DFT results

compound; space group; system; functional; specific surface energy [J/m2]
Co3NiCu3(010) surface; #44; film thickness 7.0 Å; DFT (r2SCAN); 2.2
CaLaPTe(11-20) surface; #160; film thickness 6.5 Å; SevenNet-0 (machine-learned potential); 0.8